First-principles data

[isotropic Eliashberg theory in r2SCAN] MgTi4N5 (Immm): T_c (isotropic Migdal–Eliashberg) = 8.4 K
[isotropic Eliashberg theory in r2SCAN] ScNiCu (Cmcm): T_c (isotropic Migdal–Eliashberg) = 0.0 K
[isotropic Eliashberg theory in PBEsol] Pd2CuSi4 (R-3m): T_c (isotropic Migdal–Eliashberg) = 5.8 K
[isotropic Eliashberg theory in r2SCAN] Zr4SiC2 (Cmcm): T_c (isotropic Migdal–Eliashberg) = 0.9 K
[isotropic Eliashberg theory in r2SCAN] perovskite-type ScRh3B: T_c (isotropic Migdal–Eliashberg) = 0.0 K
[Eliashberg theory (on r2SCAN's linear response, with PBEsol's spin-orbit correction)] Sc5Sb4S (I4/m), spin-orbit: if heavy: T_c (isotropic Migdal–Eliashberg) = 0.0 K, r2SCAN superconducting critical temperature from the anisotropic Eliashberg equations with any spin–orbit coupling (SOC) correction applied = 0.0 K, λ_e-ph = 0.26, α²F-weighted log-average phonon energy from r2SCAN, including any correction for SOC = 12.2 meV, Sommerfeld constant from r2SCAN with any spin-orbit coupling correction included = 7.77 mJ/(mol K²), product λ⟨ω²⟩ of EPC constant and mean square phonon frequency in r2SCAN, with any SOC correction = 83 meV²
[isotropic Eliashberg theory in PBEsol] Sc3S4 (Cmmm): T_c (isotropic Migdal–Eliashberg) = 0.0 K
[isotropic Eliashberg theory in r2SCAN] Zr4CuGe (I422): T_c (isotropic Migdal–Eliashberg) = 6.8 K